DFT results

[rev-vdW-DF2] bare ZrN(100), ordered monolayer of the phosphonic acid C12H27O3P (R-PO(OH)2 → RPO3H* + ½ H2, R = dodecyl), 3.82 molecules per nm², 2 per cell (remark: this kind of calculation missed its lab check; such tilts were far too large): tail tilt ⟨θ⟩ from the surface normal = 49 deg
[rev-vdW-DF2] bare Cu(110), ordered monolayer of the thiol C10H5F17S (R-SH → RS* + ½ H2, R = 1H,1H,2H,2H-perfluorodecyl), 3.72 molecules per nm², 2 per cell (remark: this kind of calculation missed its lab check; without the metal adatoms that real thiolates bind; such tilts were far too large): tail tilt ⟨θ⟩ from the surface normal = 25.5 deg
[rev-vdW-DF2] bare Ag(111), ordered monolayer of the carboxylic acid C8H8O2 (R-COOH → RCOO* + ½ H2, R = benzyl), 3.97 molecules per nm², 2 per cell (remark: this kind of calculation missed its lab check; such tilts were far too large): tail tilt ⟨θ⟩ from the surface normal = 66 deg
[rev-vdW-DF2] α-Al2O3 (surface orientation (1-102), no adsorbates), ordered monolayer of the carboxylic acid C7H6O2 (R-COOH → RCOO* + H*, R = phenyl, H* on a surface anion), 4.11 molecules per nm², 2 per cell (remark: this kind of calculation missed its lab check; such tilts were far too large): tail tilt ⟨θ⟩ from the surface normal = 28 deg
[rev-vdW-DF2] bare RuO2(110), ordered monolayer of the amine C6H7N (R-NH2 → RNH2*, R = phenyl), 3.4 molecules per nm², 2 per cell (remark: this kind of calculation missed its lab check; r2SCAN+rVV10's magnetism here may be an artefact; such tilts were far too large; without spin, though the layer may be magnetic): tail tilt ⟨θ⟩ from the surface normal = 45 deg
[rev-vdW-DF2] clean wurtzite ZnO(10-10) slab, ordered monolayer of the phosphonic acid C6H7O3P (R-PO(OH)2 → RPO3H* + H*, R = phenyl, H* on a surface anion), 2.39 molecules per nm², 2 per cell (remark: this kind of calculation missed its lab check; such tilts were far too large; protons moved, so the layer isn't quite the equation's product): tail tilt ⟨θ⟩ from the surface normal = 43.5 deg
[rev-vdW-DF2] uncoated beta-Mo2N(001), ordered monolayer of the thiol C6H6S (R-SH → RS* + ½ H2, R = phenyl), 3.69 molecules per nm², 2 per cell (remark: this kind of calculation missed its lab check; r2SCAN+rVV10's magnetism here may be an artefact; such tilts were far too large; a ring has leant over, and binds through its carbons): tail tilt ⟨θ⟩ from the surface normal = 38.5 deg
[rev-vdW-DF2] bare AlN(10-10), ordered monolayer of the amine C10H6F17N (R-NH2 → RNH2*, R = 1H,1H,2H,2H-perfluorodecyl), 2.59 molecules per nm², 2 per cell (remark: this kind of calculation missed its lab check; such tilts were far too large; protons moved, so the layer isn't quite the equation's product): tail tilt ⟨θ⟩ from the surface normal = 52 deg
[rev-vdW-DF2] unmodified cobalt (0001), ordered monolayer of the thiol C6H5F9S (R-SH → RS* + ½ H2, R = 1H,1H,2H,2H-perfluorohexyl), 3.81 molecules per nm², 2 per cell (remark: this kind of calculation missed its lab check; such tilts were far too large): tail tilt ⟨θ⟩ from the surface normal = 21.5 deg
[rev-vdW-DF2] unmodified aluminum (111), ordered monolayer of the phosphonic acid C6H7O3P (R-PO(OH)2 → RPO3* + H2, R = phenyl), 4.15 molecules per nm², 2 per cell (remark: this kind of calculation missed its lab check; such tilts were far too large): tail tilt ⟨θ⟩ from the surface normal = 1 deg